| Crystal | System | Theory | Remark | ⁶⁷Zn quadrupolar coupling constant C_Q [MHz] |
|---|---|---|---|---|
| low-density a-InGaZnO4 (ρ = 5.53 g/cm³) | Zn atom (bonded to 3 O at 1.85 to 1.95 Å), pristine structure from quench run 2 | LAK on r²SCAN geometries | such values missed their lab check; a learned potential made the glass | 47.0 |